Calculated properties

* monoclinic Hf₂V₂Si₃ (101) surface [P2₁/c, no. 14]: r2SCAN work function 4.31 eV
* tetragonal RhZnAl₂ (116) surface [I4/mmm, no. 139]: r2SCAN work function 4.44 eV
* hexagonal YZrRe₃Ir (112̄0) surface [P6₃mc, no. 186]: r2SCAN work function 4.04 eV
* orthorhombic Ca₃Lu₂Ge₅ (010) surface [Cmcm, no. 63]: r2SCAN work function 1.91 eV
* cubic LiPdAl₂ (111) surface [Fm3̄m, no. 225]: r2SCAN work function 3.37 eV
* trigonal Th₂Rh₁₂As₇ (101̄1) surface [P3̄, no. 147]: r2SCAN work function 3.91 eV
* Ti2RuIr2Ge2 [I-42d], (110) surface: r2SCAN work function 4.34 eV
* trigonal Pt₃Ga₂Si₄ (011̄3) surface [P3̄m1, no. 164]: r2SCAN work function 4.71 eV
* cubic Zr₂Ru₃OsSi₂ (100) surface [Pn3̄m, no. 224]: r2SCAN work function 3.71 eV
* cubic perovskite BaNbO3 [Pm-3m], (211) surface: r2SCAN work function 2.55 eV
* orthorhombic Mn₅As₄ (110) surface [Cmc2₁, no. 36]: r2SCAN work function 4.80 eV
* cubic Os₂TaIn (100) surface [Fm3̄m, no. 225]: r2SCAN work function 4.77 eV
* monoclinic Sr₄ON₂ (102̄) surface [P2/m, no. 10]: r2SCAN work function 1.92 eV
* orthorhombic ZrGe (111) surface [Cmcm, no. 63]: r2SCAN work function 4.12 eV
* Ca3Ag2Al7 [R-3m], (11-26) surface: r2SCAN work function 3.64 eV
* Mg2MnN2 [I4/mmm], (110) surface: r²SCAN+rVV10 work function 4.25 eV